formula & symmetry & system & functional & remark & result & experiment \\
\hline
hexagonal Na3Sb & P63/mmc & - & r2SCAN & without LO-TO splitting & top optical phonon 203 cm-1 & - \\
RhCu & Pmma & -2.4% uniaxial strain along [010] & PBE & - & lattice constant a 4.365 Å; lattice constant b 2.621 Å; lattice constant c 4.616 Å; density 10.47 g/cm³; mean distance to the nearest neighbour 2.601 Å; shortest distance from Cu to its first shell of neighbours 2.592 Å & - \\
SbVSe$_2$Te$_2$ & P2/m & +2% biaxial strain in the (100) plane & PBEsol & - & lattice constant a 5.872 Å; lattice constant b 3.717 Å; lattice constant c 7.152 Å; density 6.233 g/cm³; mean distance to the nearest neighbour 2.604 Å; shortest distance from Se to its first shell of neighbours 2.463 Å & - \\
YScIr$_4$ & F$\bar{4}$3m & - & PET-OMat-S (machine-learned potential) & - & energy of formation -0.8 eV/atom & - \\
cubic strontium stannate & Pm$\bar{3}$m & - & TASK & doubtful & hole mass (harmonic mean over directions) 1.091 m_e & - \\
In5AlP6 & Pm & - & LDA & doubtful: it includes the strain energy of another functional's geometry & energy of formation -0.2 eV/atom & - \\
HgTe & P3221 & - & PBEsol & - & calculated smallest direct gap 0.589 eV & HgTe (zincblende, F-43m): band gap = 0.0 eV (298 K, zero-gap, direct) \\
Li$_2$YInO$_4$ & I$\bar{4}$m2 & - & SevenNet-l3i5 (machine-learned potential) & - & volume 12 Å³/atom & - \\
Nb$_3$MoSe$_8$ & Pmm2 & -1.5% biaxial strain in the (010) plane & PBE & doubtful: the k-mesh, or the interpolation on it, may be too coarse & density of states within about 0.4 eV of the Fermi level 0.628 states/eV per atom & - \\
Ag$_2$PdH$_4$ & I4/mmm & - & LDA & doubtful: it includes the strain energy of another functional's geometry & energy of formation 0.1 eV/atom & - \\
TaMoSe$_3$Te & P3m1 & - & rev-vdW-DF2 & - & volume 22 Å³/atom & - \\
Ni$_3$Cu$_3$Sn$_2$ & Pm & - & PET-OMat-S (machine-learned potential) & - & lowest optical phonon at the zone centre (negative if imaginary) 91.73 cm⁻¹ & - \\
In4AlAs5 & R3m & - & r2SCAN & doubtful: it includes the strain energy of another functional's geometry & energy of formation -0.4 eV/atom & - \\
2H-Si$_{0.5}$Ge$_{0.5}$ & - & - & GFN1-xTB (tight binding) & - & lowest optical phonon at the zone centre (negative if imaginary) 62.48 cm⁻¹ & - \\
ZrSn$_3$S$_8$ & - & 2D slab & PBEsol & - & ionization energy 6.6 eV & - \\
GeMn2O4 & Fd-3m & - & PBEsol & not the ground state; doubtful & density of states within about 0.4 eV of the Fermi level 0.193 states/eV per atom; spin polarisation near the Fermi level 55.55 % & - \\
ordered Mg$_{0.75}$Cd$_{0.25}$F$_2$ & P2/m & - & PBEsol & - & density 3.885 g/cm³; mean distance to the nearest neighbour 2.006 Å; lattice constant a 6.371 Å; lattice constant b 6.721 Å; lattice constant c 7.443 Å; β of the conventional cell 115.2 ° & - \\
LiCaAlF$_6$ (LiCAF) & P$\bar{3}$1c & - & PBE & - & lattice constant a 5.072 Å; lattice constant c 9.759 Å; density 2.871 g/cm³; mean distance to the nearest neighbour 1.907 Å & a = 5, c = 9.65 Å (single crystal), density = 2.99 g/cm³ (trigonal, 300 K) \\
KAgBr2 & P-3m1 & - & PBEsol & - & volume 28 Å³/atom & - \\
HfSnSSe$_3$ & P3m1 & - & revPBE & - & calculated smallest direct gap 0.995 eV & - \\
zinc-blende Sn$_{0.5}$Ge$_{0.5}$ & - & - & AM05 & - & density of states at the Fermi level 0.053 states/eV per atom & - \\
ZrTi2GeO8 & P2 & -1.5% uniaxial strain along [010] & PET-OMat-S (machine-learned potential) & - & energy relative to the unstrained cell 1.335 meV/atom; uniaxial stress, positive in tension -2.250 GPa & - \\
Mn$_5$FeGe$_2$ & Amm2 & - & PET-OMat-S (machine-learned potential) & - & volume 12 Å³/atom & - \\
MgZnAl$_4$O$_8$ & F$\bar{4}$3m & - & HSE06@PBE & - & calculated smallest direct gap 6.384 eV & - \\